DFT results

* Ga2 S4 Zn1 (P-42m, no. 111): r2SCAN, of the electrons alone, at long wavelengths optical index n 2.355, optical anisotropy Δn 0.022
* Al23 K1 O34 (Amm2, no. 38): HSE06, of the electrons alone, at long wavelengths optical index n 1.686, optical anisotropy Δn 0.020
* Ge1 O4 V1 (Cmmm, no. 65): HSE06, on the structure from r2SCAN+U, of the electrons alone, at long wavelengths optical index n 2.336, optical anisotropy Δn 0.280